DFT results

formula; case; method; electron band mass [m0]
cubic double perovskite GaO6SbSr2; +1% equibiaxial strain in (110); rSCAN; 0.21